Within PBEsol, the Pd_Y× defect in Y-Pd-In-Al compound Y3PdIn2Al3 [P31m] (27-atom cell) is found to have a near-Fermi-level density of states (DOS, window half-width ≈ 0.4 eV) of 0.441 states/eV per atom. Within r²SCAN, the Ir_Rh defect (4-fold site) in manganese rhodium selenide (MnRh5Se8) [I-4m2] (1 in 10) (remark: doubtful) is found to have a near-Fermi-level density of states (DOS, window half-width ≈ 0.4 eV) of 0.379 states/eV per atom, a degree of spin polarisation around EF of 6.58 %, a net spin magnetic moment per cell of 4.045 Bohr magnetons and a max. atomic spin moment ms of 4.075 Bohr magnetons. the Y-Ru-Ir compound Y4RuIr [C2/c] was studied in BEEF-vdW, where its near-Fermi-level density of states (DOS, window half-width ≈ 0.4 eV) equals 0.838 states/eV per atom. The V_Pt× defect in Sr-Y-Pt-Ga compound SrYPt2Ga2 [C2/m] (24-atom cell) was studied in HSE06, where its near-Fermi-level density of states (DOS, window half-width ≈ 0.4 eV) equals 0.510 states/eV per atom. Within SCAN+rVV10, the V_Fe× defect (next to 4 Co and 10 Fe) in Fe-Co-Pt compound Fe9Co2Pt [P4/mmm] (24-atom cell) is found to have a near-Fermi-level density of states (DOS, window half-width ≈ 0.4 eV) of 0.559 states/eV per atom, a degree of spin polarisation around EF of -51.77 %, a net spin magnetic moment per cell of 56.04 Bohr magnetons and a max. atomic spin moment ms of 2.958 Bohr magnetons. Within r²SCAN, platinum silicide (Pt3Si) [C2/m] is found to have a near-Fermi-level density of states (DOS, window half-width ≈ 0.4 eV) of 0.300 states/eV per atom. The V_Sr× defect (site 2 of 3) in strontium calcium iron oxide (Sr3CaFe4O12) [P4/mmm] (40-atom cell) was studied in PBEsol, where its near-Fermi-level density of states (DOS, window half-width ≈ 0.4 eV) equals 0.300 states/eV per atom, its degree of spin polarisation around EF equals -22.61 % and its max. atomic spin moment ms equals 2.550 Bohr magnetons. The V_Al× defect (site 2 of 5) in titanium monoaluminide (TiAl) [P3m1] (40-atom cell) was studied in PBEsol, where its near-Fermi-level density of states (DOS, window half-width ≈ 0.4 eV) equals 0.868 states/eV per atom. anti-ReO3-type trisodium nitride was studied in PBEsol+D3(BJ), where its near-Fermi-level density of states (DOS, window half-width ≈ 0.4 eV) equals 0.654 states/eV per atom. Within LDA, the Fe_Ti defect in 1T-titanium(IV) selenide [P-3m1] (1 in 9) is found to have a near-Fermi-level density of states (DOS, window half-width ≈ 0.4 eV) of 0.442 states/eV per atom, a degree of spin polarisation around EF of -17.82 %, a net spin magnetic moment per cell of 1.319 Bohr magnetons and a max. atomic spin moment ms of 1.431 Bohr magnetons. The V_Al× defect (11-fold site) in Ba-Pt-Al compound BaPt4Al6 [P-6m2] (33-atom cell) was studied in HSE06, where its near-Fermi-level density of states (DOS, window half-width ≈ 0.4 eV) equals 0.319 states/eV per atom. Within AM05, titanium nickel phosphide (TiNiP) [Pnma] is found to have a near-Fermi-level density of states (DOS, window half-width ≈ 0.4 eV) of 0.673 states/eV per atom.